DFT results

Compound; Symmetry; Theory; Result
weberite-type Nd₃NbO₇; No. 63; r2SCAN; "mean Bader charge (Nd) 2.22 e; mean Bader charge (Nb) 2.87 e; mean Bader charge (O) -1.36 e"
Ba2TaWO6; Fm-3m; r2SCAN+U; "shear modulus 96.0 GPa; Young's modulus 243 GPa; Poisson ratio 0.27; density 8.77 g/cm³; hydrostatic bulk modulus 173 GPa; universal anisotropy index 0.34"